Calculated properties

* N substituting for O close to the interface of SiO2 with the polar 4H-SiC surfaces, 0.9 Å into the amorphous SiO2 from interface 1, the Si face, (0001), of 4H-SiC against SiO2, at a site bonded to 2 Si: TASK (remark: one site in one model; the same calculation in HSE06 missed its lab check) transition level above valence band of 4H-SiC (0/-1) 0.61 eV